DFT results

Within r2SCAN, Ca3Pt4Si2 (space group C2/m, no. 12) is found to have a CIE L* of 79, a CIE a* of 0.00, a CIELAB b* of 8 and a chroma (C*_ab) of 8. BaPtZn2P (space group I4mm, no. 107) was studied in r2SCAN, where its CIE L* equals 69, its CIE a* equals 2, its CIELAB b* equals -6 and its chroma (C*_ab) equals 6. Within r2SCAN, Dy3Rh3Ga8 (space group Immm, no. 71) is found to have a CIE L* of 77, a CIE a* of 2, a CIELAB b* of 1 and a chroma (C*_ab) of 2. Zr2Pt9Ag (space group P4/mmm, no. 123) was studied in r2SCAN, where its CIE L* equals 84, its CIE a* equals -5, its CIELAB b* equals 2 and its chroma (C*_ab) equals 5. Within r2SCAN, SrSn (space group Cmcm) is found to have a CIE L* of 73, a CIE a* of 3, a CIELAB b* of -1 and a chroma (C*_ab) of 3. Within r2SCAN, La7Mg (space group Fm-3m) is found to have a CIE L* of 89, a CIE a* of -2, a CIELAB b* of 1 and a chroma (C*_ab) of 2. Within r2SCAN+rVV10, Ba2AgSb3 (space group Fmmm, no. 69) is found to have a CIE L* of 72, a CIE a* of 1, a CIELAB b* of -1 and a chroma (C*_ab) of 1. ordered BaMg0.5Zn0.5 (space group Fm-3m, no. 225) was studied in r2SCAN, where its CIE L* equals 82, its CIE a* equals -10, its CIELAB b* equals 8 and its chroma (C*_ab) equals 13.